crystal	case	functional	remark	result
clean (001) surface of C54-TiSi₂	reaction [C2H3O2]* + Hf(NMe2)4 → NMe2* + [C2H3O2]Hf(NMe2)3* (Hf(NMe2)4 = tetrakis(dimethylamido)hafnium) at a full inhibitor layer of acetic acid (bound by AcOH → C2H3O2* + H*; 3.2 per nm²), less one molecule per cell,, surface cell area 1.57 nm²	optB88-vdW//r2SCAN+rVV10	not checked against measurements; an unconfirmed saddle; the slab has a lower form	surface reaction barrier starting from the adsorbed state 1.86 eV
a-Si₂N₂O with NH₂, OH and NH surface densities of 1.7, 3.4 and 3.4 nm⁻²	reaction N-H* + Ru(dmbd)(CO)3 → N-Ru(CO)3(dmbd·H)* (Ru(dmbd)(CO)3 = tricarbonyl(2,3-dimethylbutadiene)ruthenium), 1.18 nm² supercell, gas pressure 10 Pa	transition-state theory on optB88-vdW//r2SCAN+rVV10	r2SCAN+rVV10 missed its lab check on sticking probabilities; a lower path may exist; its edge-sharing tetrahedra may be unusually reactive; one patch of a glass that a learned potential made; the product can fall back, so it assumes a further step that takes 1 s; the slab has a lower form; with estimated vibrations	log10(r_net / s⁻¹) per site at 150 °C, competing reactions neglected -20.4; log10(r_net / s⁻¹) per site at 250 °C, competing reactions neglected -19.3; log10(r_net / s⁻¹) per site at 350 °C, competing reactions neglected -18.5; log10(r_net / s⁻¹) per site at 450 °C, competing reactions neglected -18.0
Si(110) at 1 ML H coverage (one H on every top-layer Si)	reaction MoCl5 → MoCl4* + Cl* (opening one of the surface's Si-Si bonds), 1.25 nm² supercell, gas pressure 10 Pa	transition-state theory on HSE06-D3(BJ)//r2SCAN+rVV10	r2SCAN+rVV10 missed its lab check on sticking probabilities; a higher saddle may lie on the way; a spin crossing wasn't calculated; its electronic state is in doubt; other bonds change too; the product can fall back, so it assumes a further step that takes 1 s; with estimated vibrations	log10(r_net / s⁻¹) per site at 150 °C, competing reactions neglected -10.8; log10(r_net / s⁻¹) per site at 250 °C, competing reactions neglected -11.4; log10(r_net / s⁻¹) per site at 350 °C, competing reactions neglected -11.7; log10(r_net / s⁻¹) per site at 450 °C, competing reactions neglected -12.0
TiN(100) (clean surface)	reaction Ru(acac)2(CO)2 → Ru(acac)(CO)2* + acac* (Ru(acac)2(CO)2 = bis(acetylacetonato)dicarbonylruthenium), surface cell area 1.78 nm²	optB88-vdW//r2SCAN+rVV10	r2SCAN+rVV10 missed its lab check on barriers; from a constrained structure, not a true saddle; the adsorbed molecule has a nearly broken bond	surface reaction barrier starting from the adsorbed state 3.46 eV
wurtzite CoO(0001) with 5.7 bridging OH per nm² (a model of cobalt's native oxide), carrying the product of MoO2Cl2 → MoO2Cl* + Cl*	reaction MoO2Cl* + H2 → MoHO2* + HCl, 1.40 nm² supercell, gas pressure 10 Pa	transition-state theory on r2SCAN+rVV10	not checked against measurements	log10(r_net / s⁻¹) per site at 150 °C, competing reactions neglected -12.0; log10(r_net / s⁻¹) per site at 250 °C, competing reactions neglected -9.3; log10(r_net / s⁻¹) per site at 350 °C, competing reactions neglected -7.4; log10(r_net / s⁻¹) per site at 450 °C, competing reactions neglected -6.1
pristine Cu(111)	reaction HfCp(NMe2)3 → Hf(C5H5)(NMe2)2* + NMe2* (HfCp(NMe2)3 = (cyclopentadienyl)tris(dimethylamido)hafnium) at a full inhibitor layer of butanoic acid (bound by nPrCOOH → C4H7O2* + ½ H2; 6.1 per nm²), less one molecule per cell,, surface cell area 1.48 nm²	optB88-vdW//r2SCAN+rVV10	not checked against measurements; a surface atom is drawn up, over an unknown barrier	reaction energy from the separated reactants to the adsorbed products 2.07 eV
amorphous SiO2 with 4.1 OH per nm²	reaction O-H* + CoCp(CO)2 → O-Co(CO)2* + CpH (CoCp(CO)2 = dicarbonyl(cyclopentadienyl)cobalt) at a full inhibitor layer of bis(dimethylamino)dimethylsilane (bound by SiMe2(NMe2)2 + H* → SiC4H12N* + C2H7N; 2.1 per nm²), 1.45 nm² cell	optB88-vdW//r2SCAN+rVV10	not checked against measurements; one patch of a glass that a learned potential made; the slab has a lower form	energy of the transition state with respect to the separated reactants 1.32 eV; surface reaction barrier starting from the adsorbed state 2.17 eV; transition-state destabilization by the inhibitor (positive if raised), inhibited minus uninhibited surface at their respective best sites 0.52 eV; reaction energy from the separated reactants to the adsorbed products 0.52 eV; reaction energy between isolated reactants and isolated products 1.60 eV
amorphous HfO₂ surface with an OH density of 6.7 nm⁻²	reaction O-H* + Hf(NMe2)4 → O-Hf(NMe2)3* + HNMe2 (Hf(NMe2)4 = tetrakis(dimethylamido)hafnium) at a full inhibitor layer of 1-octanethiol (bound by OctSH + OH* → C8H17S* + H2O; 4.2 per nm²), 1.19 nm² supercell, gas pressure 10 Pa	transition-state theory on r2SCAN+rVV10	not checked against measurements; from a constrained structure, not a true saddle; one patch of a glass that a learned potential made; the final products' energy is unknown; with estimated vibrations	log10(r_net / s⁻¹) per site at 150 °C, competing reactions neglected -56.7; log10(r_net / s⁻¹) per site at 250 °C, competing reactions neglected -46.9; log10(r_net / s⁻¹) per site at 350 °C, competing reactions neglected -40.2